Simulation summary

With GW (G0W0@PBE), we obtain for K1 Na1 O1 in F-43m (under 10 GPa pressure) a computed band gap of 3.96 eV.
With LAK, we obtain for Ba3 Hf1 O9 Pb2 in P4/mmm (remark: doubtful: so small a gap may close between the k-points) a computed band gap of 0.02 eV.